Calculated properties

| Crystal | System | Method | Remark | Result |
|---|---|---|---|---|
| additional O atom in a-Ta50Si20N30 | single structural model, most stable position, neighboring tantalum atoms at 1.98, 2.08, 2.18 and 2.33 Å, no zero-point correction | DFT (r2SCAN) | not checked against measurements; the glass itself settled at a site, which makes this unsure; a learned potential made the glass | solution energy E_sol at the lowest-energy site (per atom, referenced to triplet O2 gas) -3.52 eV |
| additional H atom in a-Ni50Zr50 | single structural model, most stable position, neighboring zirconium atoms at 2.03, 2.05, 2.11 and 2.12 Å, no zero-point correction | PBEsol on rescaled r2SCAN geometries | the same calculation in r2SCAN missed its lab check on diffusion barriers; the glass itself settled at a site, which makes this unsure; a learned potential made the glass | solution energy per atom at the most stable site relative to H2 gas -0.95 eV |
| an extra B atom in amorphous MoN | in one cell, at the most stable site, with nearby atoms N 1.45, N 1.46, N 1.47, Mo 2.47, Mo 2.47, Mo 2.48 Å away, without zero-point energy | PBEsol on rescaled r2SCAN geometries | not checked against measurements; a learned potential made the glass | solution energy at the most stable site (per atom, from α-rhombohedral B) -0.14 eV |
| additional Cl atom in a-WN | in one cell, at the most stable site, with nearby atoms W 2.43, W 2.58, N 2.79 Å away, without zero-point energy | RPBE on rescaled r2SCAN geometries | not checked against measurements; a most stable site has a host atom moved to another place, and a lower one may have been missed; a learned potential made the glass | solution energy per atom at the most stable site relative to Cl2 gas -0.23 eV |
| additional O atom in a-MoN | single-cell value, strongest binding site, Mo neighbor distances 1.96/2.01/2.31 Å, w/o ZPE | PBEsol on rescaled r2SCAN geometries | not checked against measurements; a most stable site has a host atom moved to another place, and a lower one may have been missed; a learned potential made the glass | solution energy E_sol at the lowest-energy site (per atom, referenced to triplet O2 gas) -3.45 eV |
| additional O atom in a-Ti35Si22N43 | in one cell, at the most stable site, with nearby atoms Si 1.66, Ti 2.04, Ti 2.12, Ti 2.20 Å away, without zero-point energy | PBEsol on rescaled r2SCAN geometries | not checked against measurements; a learned potential made the glass | solution energy E_sol at the lowest-energy site (per atom, referenced to triplet O2 gas) -4.06 eV |
| an extra O atom in amorphous Al60Ti40 | in one cell, at the most stable site, with nearby atoms Ti 1.95, Ti 1.95, Ti 1.98, Ti 2.16, Ti 2.19 Å away, without zero-point energy | RPBE on rescaled r2SCAN geometries | not checked against measurements; a learned potential made the glass | solution energy E_sol at the lowest-energy site (per atom, referenced to triplet O2 gas) -4.13 eV |
| additional Cl atom in a-Ti42Si8N50 | in one cell, at the most stable site, with nearby atoms Ti 2.45, Ti 2.47, Ti 2.49, N 2.73, N 2.75, N 2.77, Ti 3.01 Å away, without zero-point energy | RPBE on rescaled r2SCAN geometries | not checked against measurements; a most stable site has a host atom moved to another place, and a lower one may have been missed; a learned potential made the glass | solution energy per atom at the most stable site relative to Cl2 gas -0.48 eV |
| additional N atom in a-MoN | in one cell, at the most stable site, with nearby atoms Mo 1.99, Mo 2.12, Mo 2.18, Mo 2.21, Mo 2.26 Å away, without zero-point energy | DFT (r2SCAN) | not checked against measurements; a learned potential made the glass | solution energy per atom at the most stable site relative to N2 gas -0.96 eV |
| additional N atom in a-Ti37Al27C36 | in one cell, at the most stable site, with nearby atoms Al 1.95, Ti 2.04, Ti 2.07, Ti 2.16, Ti 2.23, Ti 2.50 Å away, without zero-point energy | DFT (r2SCAN) | not checked against measurements; the glass itself settled at a site, which makes this unsure; a learned potential made the glass | solution energy per atom at the most stable site relative to N2 gas -2.55 eV |
| additional O atom in a-Ta4N5 | single-cell value, strongest binding site, Ta neighbor distances 1.97/2.15/2.20 Å, w/o ZPE | DFT (r2SCAN) | not checked against measurements; a most stable site has a host atom moved to another place, and a lower one may have been missed; a learned potential made the glass | solution energy E_sol at the lowest-energy site (per atom, referenced to triplet O2 gas) -4.76 eV |